DFT results

[RPBE on rescaled r2SCAN geometries] Nb (niobium metal) [Im-3m], freestanding nanowire (growth direction [100], diameter 2.05 nm), 60 atoms per repeat, 300 K, current along the wire (remark: not checked against measurements; the k-mesh may miscount a channel): conductance in the ballistic limit = 50.3 G₀, ballistic electrical conductance divided by cross-section area = 1.16 ×10¹⁵ S/m², ballistic conductance per unit area normalised by its bulk value = 0.615, conductivity normalised by its bulk value at the same constant τ = 0.461
[DFT-r2SCAN] a-InGaO (In:Ga = 3:1), O atom (bonded to 3 In and 1 Ga; 3.88 Å from the defect) at interstitial H (charge -1; as H on metal; nearest metals Ga at 1.7 Å, In at 2.0 Å, Ga at 2.6 Å, In at 3.6 Å and Ga at 3.7 Å) (remark: not checked against measurements; a learned potential made the glass; usually not the lowest form at this charge; without the cell's charged background, about 0.2 eV higher per unit of positive charge; with the core hole its sign may differ): O 1s binding energy shift without final-state effects, relative to the O average in the defect-free film = -0.26 eV, initial-state oxygen 1s core-electron binding energy minus that of the same atom without the defect = -0.01 eV
[r2SCAN+rVV10] free-standing TiO2(001) thin film (rutile, P42/mnm, 10 cation layers), 2×2 cell, with 8 HF taken up on each face per 84 Å² cell (remark: the same calculation in HSE06 missed its lab check; sensitive to the arrangement of H; the k-mesh can miss a band edge): depth of the bulk valence band maximum below the higher of the two surface vacuum levels = 7.68 eV, ionization energy from the bulk VBM at the surface with the lower vacuum level = 7.66 eV
[BEEF-vdW on rescaled rev-vdW-DF2 geometries] S_ad on the (100) face of Cu, 1.7 S atoms/nm², most stable site (remark: the same calculation in rev-vdW-DF2 missed its lab check on pure metals): S adsorption energy E_ads referenced to gas-phase H2S minus H2 (negative values are exothermic) = -1.58 eV